| crystal | symmetry | theory | result |
|---|---|---|---|
| Y3RhIr2 | P4/mmm, #123 | r2SCAN | nearest neighbours (Y–Ir) 2.95 Å; nearest neighbours (Y–Rh) 2.96 Å |
| MnSc3N4 | Cmmm, #65 | r2SCAN | nearest neighbours (Mn–N) 2.07 Å; nearest neighbours (Sc–N) 2.16 Å |